Calculated properties

| crystal | space group | theory | E_surf [J m⁻²] |
|---|---|---|---|
| Hg₃N₄Ti₆(0001) slab | P6₃/mmc | DFT-PBEsol | 0.73 |